DFT results

SrCa4Au2 (100) (P21/m, no. 11), film thickness 7.6 Å by MACE-MPA-0 (machine-learned potential) -> E_surf 0.46 J/m^2